DFT results

1. TlNa2SbSe4 (space group I-42m), using the Na2TlPSe4 cell parameters: DFT (r2SCAN) mean NN distance 2.670 Å, mean Sb-site bond distance (CN = 4) 2.476 Å